First-principles data

| compound | symmetry | case | functional | remark | surface energy [J/m2] |
|---|---|---|---|---|---|
| Ga2Ni3Ba(0 0 1) surface | P-1 | film thickness 13.9 Å | HSE06 | doubtful: it includes the strain energy of another functional's geometry | 0.74 |
| Al2B2N3As(0 1 0) surface | Cm | film thickness 6.6 Å | BLYP | doubtful: it includes the strain energy of another functional's geometry | 0.64 |
| ScAuAg | P4/mmm | (110) surface, 5.0 Å film | HSE12s | doubtful: it includes the strain energy of another functional's geometry | 1.14 |
| AuSc3O6(1 0 0) surface | P-1 | film thickness 9.6 Å | MS-B86bl | doubtful: it includes the strain energy of another functional's geometry | 1.25 |
| HfPtNiZn | I-4m2 | (100) surface, 9.9 Å film | r2SCAN | - | 1.98 |
| V8Au | I4/mmm | (100) surface, 13.3 Å film | HISS | doubtful: it includes the strain energy of another functional's geometry | 2.92 |
| Pd2PtGe4(11-20) surface | R-3m | film thickness 3.9 Å | HSE06 | doubtful: it includes the strain energy of another functional's geometry | 0.92 |
| NbVO4(0 0 1) surface | I41/a | film thickness 12.6 Å | BEEF-vdW | doubtful: it includes the strain energy of another functional's geometry | 0.05 |